Formula  Space group  System  Functional  Density of states within about 0.4 eV of the Fermi level [states/eV per atom]
orthorhombic Ga4N3As  Pmn21  neutral V_Ga (site 2 of 4), cell size N_atoms = 32  hybrid DFT (HSE06)  0.201
tetragonal Ca2Pd4AgSb3 (calcium palladium silver antimonide)  P-4m2  -  r2SCAN+SOC  0.416